elemental iron (Fe) (Fm-3m), shear strain of +3.6% between the [001] and [110] directions; DFT (LDA); density of states within about 0.2 eV of the Fermi energy 1.530 states/eV per atom; Fermi-surface average of vF 3.926 10⁵ m/s; max. atomic spin moment ms 0.000 Bohr magnetons; elastic strain energy 10.36 meV atom⁻¹; shear stress σs 9.562 GPa [lab value: unstrained Fe (γ (fcc)): ordered moment = 0.7 μB (for Fe, precipitates in fcc copper, 1.5-4.6 K, neutron diffraction)]
La2Ni3MnSi4 (P-4m2); DFT-HSE06; calculated band gap 0.00 eV
Cd5OTe4 (I-4m2), pressurized to 1 GPa; DFT-r2SCAN; direction-averaged hole mass mh (harmonic mean) 0.715 m_e
IrSnTe4 (C2/m), P2/m order with 0% unlike pairs; DFT-r2SCAN; lattice parameter a 13.77 Å; lattice constant b 4.096 Å; lattice constant c 7.100 Å; density 7.931 g/cm³; average distance from each atom to its closest neighbor 2.814 Å
MnCd2 (P4/mmm); DFT-PBEsol (remark: not the ground state); polycrystalline P-wave velocity 3.706 km s⁻¹; polycrystalline transverse sound velocity 1.990 km s⁻¹; Debye temperature derived from elastic moduli 239.4 K
PbGe3 (P3m1); DFT-PBEsol; average volume per atom 26.4 Å3/atom
RuTi2Si2 (P4/mbm), [100] axis strained uniaxially by -0.8%; DFT-PBEsol; average volume per atom 14.2 Å3/atom
Y3Se2 (R-3m); SevenNet-0 (machine-learned potential); E_form -1.38 eV per atom